Simulation summary

Compound, Space group, Method, Result
PdAg2F, P-6m2, r2SCAN meta-GGA, B_0 119 GPa
La2Ir4GaP3, P-4m2, r2SCAN meta-GGA, 5d-projected local density of states at the Fermi level per eV per lanthanum atom 0.76; 4f-projected local density of states at the Fermi level per eV per lanthanum atom 0.11; 5d-projected local density of states at the Fermi level per eV per iridium atom 0.44; 4s-projected local density of states at the Fermi level per eV per gallium atom 0.092; 4p-projected local density of states at the Fermi level per eV per gallium atom 0.54; 3p-projected local density of states at the Fermi level per eV per phosphorus atom 0.26